{"compound": "bare monoclinic HfO2(001)", "system": "N atom (in C6H16NSi; bonded to 2 C and Si) of reacted SiH3(NiPr2) (split into C6H16NSi (on Hf and O) and H (on Hf)), coverage 0.95 per nm²", "method": "HSE06 ΔSCF on r2SCAN+rVV10 geometries", "remark": "its lab check passed, but had no case like this; the surface is metastable, as it has a lower form; other products may be lower", "binding energy E_b of the nitrogen 1s level with respect to the vacuum level of the surface without adsorbates (calibrated to one measured line) [eV]": 403.86}
{"compound": "silanol-terminated SiO2 (α-cristobalite, (101) face) with 4.9 single ≡Si–OH sites per nm²", "system": "N atom (in C5H12CuNO; bonded to 3 C and Cu) of the adsorbed product of the step O-H* + Cu(dmap)2 → O-Cu(dmap)* + Hdmap (dmap = 1-dimethylamino-2-propoxo), coverage 0.61 per nm²", "method": "r2SCAN ΔSCF on r2SCAN+rVV10 geometries", "remark": "its lab check passed, but had no case like this; the product may have lower forms", "binding energy E_b of the nitrogen 1s level with respect to the vacuum level of the surface without adsorbates (calibrated to one measured line) [eV]": 406.34}